DFT results

## a-InGaZnO4:O_i, at a site where it rests at charge 0 as a peroxide ion, with O bonded to Ga at 1.85 Å, In at 2.28 Å, In at 2.29 Å, and O bonded to Zn at 1.96 Å, In at 2.22 Å
DD-PBE0 results
remark: a learned potential made the glass; not checked against measurements, and a related check on crystals missed; one site in one model
(0/-2) CTL below the CBM: 1.42 eV
(0/-2) CTL above the VBM: 2.00 eV